compound  symmetry  system  theory  remark  result
HfSiSe  No. 129  -1% isotropic strain within the (100) plane  mBJ  -  theoretical band-gap energy 0.00 eV
Rh2Pt2Ni3Al7  P4/mmm  -  MS-PBEl  -  near-Fermi-level density of states (DOS, window half-width ≈ 0.4 eV) 0.363 states/eV per atom
BeCuGaS3  No. 9  -  DFT (PBEsol)  -  effective mass of electrons 0.24 m_0
KBi2NbO6  No. 12  -  r2SCAN50  -  theoretical minimum direct energy gap 7.171 eV
Zr2GePTe2  No. 115  lattice fixed to that of Zr2GeAsTe2  rSCAN  -  R at 589 nm 48.44 %; refractive index n (λ = 589 nm) 4.029; k (589 nm) 2.443; refractive index n (λ = 193 nm) 1.488; k (193 nm) 2.549
Cu2Ag  I4/mmm  on the lattice of Pd2Ag  EAM (force field)  -  stiffness matrix element C44 33.41 GPa; Poisson's ratio (Hill) 0.379; isotropic aggregate V_P 3.717 km s⁻¹; polycrystalline transverse sound velocity 1.642 km s⁻¹; θ_D from elastic constants 221.7 K
ZrSiC2  No. 25  -  rev-vdW-DF2  -  formation energy from the elements 0.37 eV per atom
α-Y2Si2O7  P-1  -1% uniaxial strain along [001]  DFT (r2SCAN)  -  theoretical minimum direct energy gap 5.596 eV
YSc2AlN4  No. 8  -  DFT (r2SCAN)  -  V/N 11.6 A^3/atom
Hf4ZrS6Se4  No. 156  under an applied pressure of 0.5 GPa  TPSSh  -  theoretical band-gap energy 1.11 eV
ZrMo2SnSe8  P2/m  at 1 GPa  rev-vdW-DF2  -  theoretical band-gap energy 0.00 eV
Bi2SO5  No. 1  under an applied pressure of 7.5 GPa  SevenNet-l3i5 (machine-learned potential)  -  V/N 12.5 A^3/atom
Ge2As2Te5  P-3m1  +1% uniaxial strain along [0001]  B3LYP  -  theoretical band-gap energy 1.07 eV
LaAg2Sn2  No. 139  -  SCAN+rVV10  -  formation energy from the elements -0.54 eV per atom
NbCo2Pb  No. 225  -  DFT (r2SCAN)  -  R at 589 nm 61.60 %; refractive index n (λ = 589 nm) 5.416; k (589 nm) 3.906; refractive index n (λ = 193 nm) 1.653
Mo2Re2FeCoGa2  No. 115  -  PET-OMat-S (machine-learned potential)  -  formation energy from the elements 0.06 eV per atom
Pd4AuIn  C2/m  +1.6% biaxial strain in the (001) plane  DFT (r2SCAN)  -  near-Fermi-level density of states (DOS, window half-width ≈ 0.2 eV) 0.437 states/eV per atom; strain energy per atom 3.952 meV/atom; direction-averaged in-plane stress σ_ip (positive for tension) 2.526 GPa
ZnNiO2  No. 160  parallel spins  BEEF-vdW  -  net magnetic moment μ 0.50 Bohr magnetons per atom
Cr4PdAlS8  No. 216  two-up, two-down spin sequence  MVS  -  largest atomic spin magnetic moment 2.967 μB
CoInAl2  Cmcm  -  DFT (r2SCAN)  -  θ_D from elastic constants 381.9 K
CsSrCaO6Cl  No. 146  -  hybrid DFT (HSE06)  -  theoretical band-gap energy 3.58 eV
La2Ni4ZnAl3  No. 115  -  DFT (r2SCAN)  -  formation energy from the elements -0.47 eV per atom
AgCu2PTe4  Aem2  -  DFT (r2SCAN)  -  V/N 27.0 A^3/atom
Fe2AgMg3  No. 123  -  DFT (r2SCAN)  -  near-Fermi-level density of states (DOS, window half-width ≈ 0.2 eV) 0.530 states/eV per atom; spin polarization near the Fermi level -42.36 %; largest atomic spin magnetic moment 2.784 μB
WCo4NiSi9  No. 160  uniaxially strained by -3.6% along [1-100]  HISS  -  near-Fermi-level density of states (DOS, window half-width ≈ 0.4 eV) 0.243 states/eV per atom
LaCrH6  No. 166  -  hybrid DFT (HSE06)  not the ground state  bulk modulus K 60 GPa
WMg6  No. 225  -  DFT (r2SCAN)  -  formation energy from the elements 0.36 eV per atom
V3N  No. 182  -  PBEsol+DMFT  -  maximum long-time d-shell magnetic moment in the paramagnetic phase 0.258 μB; largest instantaneous d-shell moment m_inst 1.867 μB; mass enhancement factor 1.352
Mg2Cd3S3Se2  No. 44  -  hybrid DFT (HSE06)  -  V/N 25.7 A^3/atom
Cd6SSeTe4  No. 156  -  MS0  -  theoretical minimum direct energy gap 0.554 eV
UFe2P2  No. 129  +1.5% isotropic strain within the (001) plane  LDA (VWN)  -  near-Fermi-level density of states (DOS, window half-width ≈ 0.2 eV) 1.377 states/eV per atom; largest atomic spin magnetic moment 0.000 μB
Fe2Ru4InGa  No. 123  -  MGGAC  -  near-Fermi-level density of states (DOS, window half-width ≈ 0.2 eV) 0.943 states/eV per atom; spin polarization near the Fermi level 46.10 %; largest atomic spin magnetic moment 3.264 μB